single Bi atom adsorbed at an A-type, square-microfaceted step of Ir(111) / PBEsol (remark: the same calculation in r2SCAN+rVV10 missed its lab check on barriers) / hopping barrier on the upper terrace: 0.264 eV / hopping barrier along the step's foot: 0.596 eV / barrier for descending the step by a hop, from its upper edge: 0.201 eV / Ehrlich-Schwoebel barrier by a hop (descent saddle less terrace saddle): -0.086 eV